Simulation summary

- intermetallic Co3Ni (space group Pm-3m): DFT-r2SCAN modulus of elasticity in shear 87 GPa, modulus of elasticity in tension 230 GPa
- MgSnO2F2 (space group Pmmm): DFT-r2SCAN modulus of elasticity in shear 69 GPa, modulus of elasticity in tension 177 GPa
- Pt3S2 (space group Cmmm): r2SCAN+rVV10 modulus of elasticity in shear 23 GPa, modulus of elasticity in tension 66 GPa
- intermetallic TaIr (space group P4/mmm): DFT-r2SCAN modulus of elasticity in shear 116 GPa, modulus of elasticity in tension 308 GPa
- Ba4Al4Ge3Si (space group P63/mmc): r2SCAN+rVV10 modulus of elasticity in shear 40 GPa, modulus of elasticity in tension 95 GPa
- WRuOs (space group Cmcm): DFT-r2SCAN modulus of elasticity in shear 169 GPa, modulus of elasticity in tension 437 GPa
- intermetallic Ru3Ir (space group P63/mmc): DFT-r2SCAN modulus of elasticity in shear 199 GPa, modulus of elasticity in tension 503 GPa
- layered LiRhO2 (space group R-3m): DFT-r2SCAN modulus of elasticity in shear 57 GPa, modulus of elasticity in tension 151 GPa
- Ge3TeSe2 (space group C2/m): r2SCAN+rVV10 modulus of elasticity in shear 19 GPa, modulus of elasticity in tension 47 GPa
- Pd2Ga2O7 (palladium gallium oxide) (space group C2/m): DFT-r2SCAN modulus of elasticity in shear 38 GPa, modulus of elasticity in tension 97 GPa
- MgNb6O16 (magnesium niobium oxide) (space group P1): DFT-PBEsol modulus of elasticity in shear 70 GPa, modulus of elasticity in tension 185 GPa
- Hf2BiN (hafnium bismuth nitride) (space group P63/mmc): DFT-r2SCAN modulus of elasticity in shear 56 GPa, modulus of elasticity in tension 149 GPa
- Ba2HfTe2Se2 (space group Pbam): r2SCAN+rVV10 modulus of elasticity in shear 23 GPa, modulus of elasticity in tension 57 GPa
- ordered GaTe0.5Se0.5 (space group P63mc): r2SCAN+D4 modulus of elasticity in shear 17 GPa, modulus of elasticity in tension 42 GPa
- Cs3Cu5O4 (cesium copper oxide) (space group C2/m): DFT-r2SCAN modulus of elasticity in shear 9 GPa, modulus of elasticity in tension 24 GPa
- MgNi9Ge2AsO16 (space group R-3m): r2SCAN+U modulus of elasticity in shear 72 GPa, modulus of elasticity in tension 192 GPa